Computed values

Crystal & Space group & System & Functional & Remark & Free-to-bound emission linewidth at 0 K (electron capture in charge state +1) [eV] & 0 K emission peak width (FWHM) for capture of a VBM hole by the 0 charge state [eV] \\
\hline
beta-Si3N4 & P63/m & Al on Si's site next to Si on N's site, on the N site with 3 Si neighbours at a mean 1.73 Å, net spin 1 μB at charge +1 and 0 μB at charge 0 & HISS & one charge is never the lowest (negative U); the pair isn't bound at some charges; such values missed their lab check & 0.63 & 0.57 \\